Calculated properties

compound & space group & system & functional & remark & result \\
\hline
the product complex of the gas-phase ligand exchange GaF3 + AlCl3 → GaClF2 + AlCl2F & - & singlet & PBE0-D3(BJ)//ωB97X-D3(BJ) & not checked against measurements & enthalpy change from the free reactants at 298 K -233.2 kJ/mol \\
amorphous In-Ga-Zn oxide (In:Ga:Zn = 2:1:2) & - & In atom (bonded to 5 O; to 6 O without the defect; 2.37 Å from the defect) at an O vacancy holding one H (charge -1; as H on metal; the missing O was bonded to 3 In and 1 Ga; nearest metals Ga at 1.6 Å, In at 2.2 Å, In at 2.4 Å, In at 2.5 Å and Ga at 3.4 Å) & LAK on r2SCAN geometries & such values missed their lab check, which had only other elements; a learned potential made the glass; it may ionize in a larger cell; metals trap two of the electrons, and in HSE06 such forms are almost never as stable as charge +1; includes a lasting rearrangement of the glass & ¹¹⁵In NMR quadrupolar coupling parameter C_Q 184 MHz \\
bare bixbyite In2O3(111) & - & reaction Hf(NMe2)4 → Hf(NMe2)3* + NMe2* (dissociative adsorption), 1.78 nm² simulation cell & HSE06-D3(BJ)//r2SCAN+rVV10 & r2SCAN+rVV10 missed its lab check on barriers; a higher saddle may lie on the way; the saddle covers only a later part of the step & energy barrier measured from the adsorbed state 0.92 eV; apparent activation energy (TS relative to the separated reactants) -2.47 eV; energetic span of the reaction path (largest rise from any state to a later one) 0.92 eV \\
cyclopentadiene adsorbed on Co/Si-terminated CoSi$_{2}$(110) & - & - & r2SCAN+rVV10//rev-vdW-DF2 & the same calculation in rev-vdW-DF2 missed its lab check & ΔE$_{ads}$ (negative for stable adsorption) -1.90 eV; formation energy referenced to gas-phase CH$_{4}$ and H$_{2}$ 4.86 eV \\
H-terminated Si(111) (one H per surface Si atom) & - & etch step (*Si)3Si• + HCl(g) → (*Si)3SiCl + H(g) (the dangling bond taking Cl from HCl), lateral cell size: 1.15 nm² & RPBE//r2SCAN+rVV10 & r2SCAN+rVV10 missed its lab check on barriers; semilocal DFT tends to lower or remove radicals' barriers & activation energy E$_{a}$ with respect to the adsorbed reactant state 0.86 eV; E(TS) − E(separated reactants) 0.83 eV; E$_{a}$,rev (from adsorbed products) 0.23 eV \\
the reaction cyclo[CH2CH2CH2CHCH]* → cyclo[CH2CH2CHCHCH]* + H* on Ru(0001) & - & - & RPBE//rev-vdW-DF2 & - & activation energy from the adsorbed reactant 0.42 eV; apparent activation barrier, referenced to the gas-phase reactant 0.24 eV \\
Zn$_{2}$SnO$_{4}$ & P4$_{1}$22, No. 91 & substitutional calcium on the zinc site (Ca$_\text{Zn}$), Wyckoff position 4c, coordinated by 4 O at an average distance of 1.99 Å, most favourable growth conditions, Δμ_Ca = -5.77 eV and Δμ_Zn = -2.18 eV relative to the elemental phases & r2SCAN with HSE06 band edges & not checked against measurements & E$_{f}$(q = 0, E$_{F}$ = E$_{VBM}$) 0.57 eV; midgap formation energy 0.57 eV \\
initially bare rutile TiO2(110), after adsorbing 1.7 HF per nm² & - & removal of one surface atom as H2O(g), 1.15 nm² cell & rev-vdW-DF2//r2SCAN+rVV10 & not checked against measurements; a rebuilt layer, which a real surface needn't reach; an upper bound; sensitive to the slab's thickness & energy cost of removal at the easiest site found, with any ligands abstracted from the surface 1.14 eV \\
adsorbate-free monoclinic WO$_{3}$(001) surface & - & ordered monolayer of the carboxylic acid C7H6O2 (R-COOH → RCOO* + H*, R = phenyl, H* on a surface anion) & rev-vdW-DF2 & not checked against measurements; a small difference, which magnifies errors; at one density or more, protons moved, so the layer isn't quite the equation's product & reaction energy ΔE$_{r}$ per molecule inserted into the monolayer (from 1.84 to 3.69 molecules/nm², negative if downhill) -1.7 eV \\
substitutional N at the O site in amorphous Ga$_{2}$O$_{3}$ & - & O site initially coordinated by four Ga (1.86, 1.94, 2.05, 2.08 Å), Fermi level at the CBM, chemical potentials from ½N$_{2}$ and ½O$_{2}$ & DFT (r2SCAN) & a learned potential made the glass; not checked against measurements, and a related check on crystals missed; a single hole may be bound too weakly; one site in one model & formation energy in charge state 0 4.60 eV \\
CuAl$_{2}$ & I4/mcm, No. 140 & substitutional iridium on the aluminum site (Ir$_\text{Al}$) & DFT (r2SCAN) & - & point-defect relaxation volume from a 192-site supercell calculation -5.2 Å³; minimum interatomic distance between the defect atom and Al 2.46 Å; distance of the Ir defect atom from the centre of its site 0.25 Å; Q$_{Bader}$(Ir), defect atom -2.26 e \\
CH$_{3}$NC(CH$_{3}$)NCH* → CH$_{3}$NC(CH$_{3}$)NC* + H* on Al/Ni-terminated NiAl(110) & - & - & harmonic transition-state theory on r2SCAN+rVV10//rev-vdW-DF2 & the same calculation in rev-vdW-DF2 missed its lab check on barriers & log10 of the forward rate constant in s⁻¹ at 200 °C 4.7; log10 of the forward rate constant in s⁻¹ at 300 °C 6.2; log10 of the forward rate constant in s⁻¹ at 400 °C 7.2; common logarithm of the rate constant of the back reaction in s⁻¹ per site, at 300 °C and unit coverages 7.1 \\